{"compound": "tetragonal In1 K1 Mg1 Sb2", "space_group": "I-4m2, no. 119", "method": "DD-RSH-CAM with spin-orbit coupling", "calculated bandgap [eV]": 0.60}
{"compound": "NpAsTe", "space_group": "I4/mmm", "method": "r2SCAN+rVV10", "cell volume per atom [Å3/atom]": 25.7}
{"compound": "WNiIr2", "space_group": "Cmcm", "method": "DFT-r2SCAN", "shear modulus [GPa]": 127.8, "Young modulus [GPa]": 339}
{"compound": "orthorhombic Cu2 S4 Ta1 Tl1", "space_group": "Ama2, no. 40", "method": "DFT-HSE06", "calculated minimum direct band gap [eV]": 2.78}
{"compound": "TlHg2GaSe4", "space_group": "P-421c", "method": "DFT-HSE06", "calculated minimum direct band gap [eV]": 2.42}
{"compound": "monoclinic Al1 B3 O6", "space_group": "C2, no. 5", "method": "AFQMC on cohesion (against r2SCAN)", "AFQMC correction to E_coh [eV per atom]": -0.07}
{"compound": "cubic Cu2 Te1", "space_group": "Fm-3m, no. 225", "method": "r2SCAN+rVV10", "calculated bandgap [eV]": 0.28, "measured": "Cu2 Te1 (phase not stated): optical gap = 1.08 eV"}
{"compound": "orthorhombic Os1 P1 Zr1", "space_group": "Pnma, no. 62", "method": "DFT-r2SCAN", "minimum directional plasma frequency [eV]": 2.61, "largest principal plasma frequency [eV]": 3.52, "Fermi velocity (RMS average) [10⁵ m/s]": 3.06, "resistivity–mean free path product [10⁻¹⁶ Ω m²]": 18.7, "product of bulk resistivity and mean free path along the most favourable axis [10⁻¹⁶ Ω m²]": 14.8, "(ρλ)_max (worst axis) [10⁻¹⁶ Ω m²]": 23.4}
{"compound": "cubic Ca2 F1 N1", "space_group": "Fd-3m, no. 227", "method": "DFT-r2SCAN", "theoretical density [g/cm³]": 3.07, "decomposition energy ΔEd (compound minus competing phases) [meV/atom]": -68, "atomization energy per atom [eV per atom]": 4.72}
{"compound": "Li2Lu2FeO5", "space_group": "P21/m", "method": "r2SCAN+U", "theoretical density [g/cm³]": 7.39, "decomposition energy ΔEd (compound minus competing phases) [meV/atom]": 60}
{"compound": "cubic RbMgF3", "method": "DFT-HSE06", "calculated bandgap [eV]": 9.65}
{"compound": "monoclinic Cs4 O4 Sn1", "space_group": "C2/c, no. 15", "method": "DFT-PBE", "ΔEf [eV per atom]": -1.45}
{"compound": "tetragonal Co1 Cs1 F4", "space_group": "P4/mbm, no. 127", "method": "r2SCAN+U", "ΔEf [eV per atom]": -2.54}
{"compound": "rhombohedral Eu1 F6 Si1", "space_group": "R-3m, no. 166", "system": "gap: HSE06, wavelength: 589, thickness: 500", "method": "r2SCAN with independent particles and HSE06's gap", "high-frequency dielectric constant ε∞ in the independent-particle approximation": 2.22}
{"compound": "PbHf(BO3)2", "space_group": "P21", "method": "DFT-r2SCAN", "ΔEf [eV per atom]": -2.69}
{"compound": "monoclinic Na2(OH)2·H2O", "space_group": "Cm, no. 8", "method": "r2SCAN+D3", "calculated minimum direct band gap [eV]": 4.75}
{"compound": "LiFeF4", "space_group": "C2", "method": "DFT-PBE", "cell volume per atom [Å3/atom]": 10.9}
{"compound": "trigonal Co1 F2", "space_group": "P-3m1, no. 164", "method": "r2SCAN+U", "ΔEf [eV per atom]": -2.28, "measured": "Co1 F2 (P42/mnm): formation enthalpy = -692 kJ/mol, or -2.391 eV/atom (single crystal, 298 K)"}
{"compound": "triclinic Be1 F5 Sb1", "space_group": "P1, no. 1", "method": "r2SCAN+rVV10", "calculated minimum direct band gap [eV]": 5.35}
{"compound": "cubic TlMnCl3", "method": "r2SCAN+U", "magnetization M [Bohr magnetons per atom]": 0.00}
{"compound": "triclinic F24 Fe3 Pb8", "space_group": "P-1, no. 2", "method": "r2SCAN+U", "remark": "the magnetic order is undecided", "magnetization M [Bohr magnetons per atom]": 0.17}
{"compound": "rhombohedral Cs2 H6 In1 Na1", "space_group": "R-3m, no. 166", "method": "G0W0@r2SCAN, before the exciton", "calculated G0W0 band gap without excitonic effects [eV]": 3.67}
{"compound": "monoclinic Ba1 Cl6 Sn2", "space_group": "C2/m, no. 12", "method": "DFT-HSE06", "calculated bandgap [eV]": 3.88}
{"compound": "Cs4Au3Cl", "space_group": "Im-3m", "method": "DFT-PBE", "calculated bandgap [eV]": 1.59}